Formula	Case	Method	Remark	Imaginary frequency (rest of the glass fixed) [cm-1]	Si–H distance for the scissile bond (attacked to departing atom) [Å]	Distance from the molecule-derived F to the attacked Si site [Å]	d(F_molecule–H_transferred) [Å]	Leaving-H to transferred-H distance [Å]
amorphous hydrogenated silicon carbonitride (a-SiCN:H) containing 21 at.% hydrogen (Si46N32C26H28 model)	reaction Si-H + HF → Si-F + H2 of one molecule with one Si-H bond, at one 1.49 Å bond picked as typical, with the attacked Si bonded to H at 1.49, N at 1.87, C at 1.88 and C at 1.98 Å, and the leaving H to 1 Si, at the transition state	r2SCAN+rVV10	the glass is a bond-switching model	790	1.74	2.12	1.22	0.94